Computed values

When Na6Si2O7 [P2/c, no. 13] (+2% biaxial strain parallel to (001)) is calculated with r²SCAN, the m_e* is 0.49 m_0.
When In2Ag2STe3 [C2, no. 5] (at 3 GPa) is calculated with GGA-PBEsol, the m_e* is 0.07 m_0.